1. 9R-BaMnO3 (space group R-3m): r²SCAN+U shear modulus 68 GPa, Young's modulus 170 GPa
2. HgBeSe2 (space group I-42d): HSE06 computed least direct gap 1.90 eV, computed band gap with spin-orbit coupling 1.80 eV
3. RbB2PO6 (space group Pna21), temperature: 300: Boltzmann equation in r²SCAN mean lattice thermal conductivity in r2SCAN at 300 K 1.57 W/(m K), lattice thermal conductivity in its worst direction at 300 K by the Boltzmann equation in r2SCAN 0.30 W/(m K), ratio of the best direction's lattice thermal conductivity to the worst's at 300 K by the Boltzmann equation in r2SCAN 10.07, mean width of the phonons, as a share of their frequency, at 300 K by the Boltzmann equation in r2SCAN 4.76 %, share of the lattice thermal conductivity that is tunnelling between modes at 300 K by the Boltzmann equation in r2SCAN 22.71 %
4. ScRu2Sb (space group Fm-3m): r2SCAN volume 16 Å³ per atom
5. SnSb2Te4 (space group R-3m), temperature: 600, bands: hse06, doping: 19: Boltzmann transport in two models of scattering (r²SCAN's bands fitted to HSE06's, with spin-orbit coupling) two-signed Seebeck coefficient at 600 K 0.0 μV/K
6. Ca2AuP (space group Fm-3m): r2SCAN volume 23 Å³ per atom
7. Y5Ni4AuSnSb4 (space group I-4), pair: Sb Sn: a learned potential, in random cells that it relaxed and DFT didn't ordering energy by a learned potential, in cells that it relaxed and DFT didn't -4 meV per atom
8. Ba2BiH2 (space group I4/mmm): r²SCAN+rVV10 bulk modulus 31 GPa